DFT results

formula & symmetry & case & theory & remark & result & experiment \\
\hline
Nb$_4$V$_2$Mo$_3$ & P$\bar{3}$m1 & - & DFT (PBEsol) & without LO-TO splitting & ω$_{max}$(Γ) 262 cm⁻¹ & - \\
ZrZnAl2 & P4/mmm & - & r2SCAN meta-GGA & - & atomic volume 16.7 A^3/atom & - \\
In$_4$N$_3$Sb & Pmm2 & - & HSE06 hybrid DFT & - & calculated E$_g$ 0.00 eV & - \\
MgTiN$_2$ & Pnma & - & HSE06 hybrid DFT & - & calculated minimum vertical band gap 1.659 eV & - \\
Al$_2$Ir & C2/m & on the lattice of Al2Cu & AM05 & - & density of states within about 0.2 eV of the Fermi energy 0.378 states/eV per atom & - \\
RuAu$_3$ & Pm$\bar{3}$m & - & r2SCAN+rVV10 & - & atomic volume 16.3 A^3/atom & - \\
WAu5 & Cmmm & on the lattice of WIr5 & DFT-LDA & - & density of states within about 0.2 eV of the Fermi energy 0.914 states/eV per atom & - \\
CsKPdSi$_2$ & P$\bar{6}$m2 & - & r2SCAN meta-GGA & - & E$_{form}$ -0.06 eV/atom & - \\
RbBeSb & P$\bar{6}$m2 & - & HSE06 hybrid DFT & - & electron effective mass 0.45 m_e & - \\
CuPt-ordered In$_{0.5}$Al$_{0.5}$P & - & -1% biaxial strain in the (0001) plane & PET-OMat-S+D3(BJ) (machine-learned potential) & - & E$_{strained}$ − E$_{unstrained}$ 2.065 meV/atom; average in-plane normal stress (+ tensile, − compressive) -1.527 GPa & - \\
YSc$_2$AlN$_4$ & R$\bar{3}$m & -0.8% biaxial strain in the (10-10) plane & r2SCAN meta-GGA & - & calculated minimum vertical band gap 1.634 eV & - \\
ordered Sc$_{0.5}$In$_{0.5}$N & R$\bar{3}$m & - & DFT-LDA & - & electron effective mass 0.40 m_e & - \\
RbLiSeO$_4$ & F$\bar{4}$3m & on the lattice of CsLiSeO4 & HSE06 hybrid DFT & - & calculated minimum vertical band gap 5.865 eV & - \\
ZnInAlSe$_4$ & I$\bar{4}$ & - & PET-OMAD-S (machine-learned potential) & - & bulk modulus K 36 GPa & - \\
TiSiO$_4$ & I$\bar{4}$m2 & - & HSE06 hybrid DFT & - & calculated minimum vertical band gap 4.093 eV & - \\
HfPtAu$_2$ & P4/mmm & - & DFT (PBEsol) & - & atomic volume 17.3 A^3/atom & - \\
Sr$_3$CaSn$_2$O$_8$ & Pm & - & r2SCAN meta-GGA & - & electron effective mass 0.38 m_e & - \\
BaCa$_2$Mg$_6$Sb$_6$ & P$\bar{3}$1m & - & r2SCAN+D4 & doubtful: it includes the strain energy of another functional's geometry & formation energy referenced to the P$\bar{3}$m1 phases of CaMg$_2$Sb$_2$ and BaMg$_2$Sb$_2$ 16.85 meV/atom & - \\
CsGaTe2 & C2/c & - & DFT (PBEsol) & - & d$_{min}$(Ga–any atom) 2.634 Å & - \\
YRuSi & P4/nmm & - & r2SCAN+rVV10 & - & density of states within about 0.2 eV of the Fermi energy 0.589 states/eV per atom & - \\
LaW$_2$Si$_2$C & P4/mmm & - & HSE06 hybrid DFT & without LO-TO splitting & ω$_{max}$(Γ) 609 cm⁻¹ & - \\
Mo$_3$S$_3$Se$_2$Te & Cm & +1.5% biaxial strain in the (001) plane & MACE-MPA-0+D3(BJ) (machine-learned potential) & - & E$_{strained}$ − E$_{unstrained}$ 6.209 meV/atom; average in-plane normal stress (+ tensile, − compressive) 3.212 GPa & - \\
FeCuAl & P4/nmm & - & HSE06 hybrid DFT & - & calculated E$_g$ 0.00 eV & - \\
YScAl2N4 & C2/m & - & r2SCAN meta-GGA & - & smallest first-neighbour distance of aluminum 2.052 Å; longest Al–X distance (X = first-shell neighbor) 2.349 Å & - \\
Pb2HgSTe2 & Imm2 & - & HISS & - & calculated E$_g$ 0.00 eV & - \\
Zr$_2$ZnN & Cmcm & - & HSE06 hybrid DFT & - & E$_{form}$ -1.11 eV/atom & - \\
CsSrTlCl6 & P312 & - & PET-MAD-S 1.6+D3(BJ) (machine-learned potential) & - & atomic volume 37.2 A^3/atom & - \\
ZnB₂GeO₆ & R-3 & - & DFT (PBEsol) & - & bulk modulus K 177 GPa & - \\
SrAu$_2$Te$_2$ & I4/mmm & - & PET-OMAD-S (machine-learned potential) & - & bulk modulus K 56 GPa & - \\
AlB$_2$ & P6/mmm & +0.5% uniaxial strain along [0001] & MACE-MPA-0 (machine-learned potential) & - & atomic volume 8.4 A^3/atom & - \\
β-GaS & - & +1.5% uniaxial strain along [0001] & DFT-LDA & - & calculated minimum vertical band gap 1.580 eV & unstrained GaS (P63/mmc): smallest direct gap 2.8 eV (298 K, approximate one-photon absorption edge) \\
MgHgZnSe$_3$ & Cm & - & r2SCAN meta-GGA & without LO-TO splitting & ω$_{max}$(Γ) 287 cm⁻¹ & - \\